Task: estimate the PET-OMat-S (machine-learned potential) result for orthorhombic NiPdSi2(010) (Pmc2_1) (t_film = 11.7 Å).
Answer: surface energy γ 1.5 J/m2

Q: What does PET-MAD-S 1.6 (machine-learned potential) give for a 2D form of PtZrSe4 (remark: doubtful: the cell and its end members may not have kept one structure)?
A: The ΔE_mix vs. isostructural 2D PtSe2 and 2D ZrSe2 is 96.31 meV/atom.

Q: What does PBE give for a (11-20)-oriented surface of rhombohedral strontium subnitride (Sr2N) (R-3m) (t_film = 5.7 Å) (remark: doubtful: it includes the strain energy of another functional's geometry)?
A: The surface energy γ is 0.6 J/m2.

Q: What does PBEsol give for cubic SnCd4SiO8 (F-43m)?
A: The heat of formation is -1.5 eV/atom.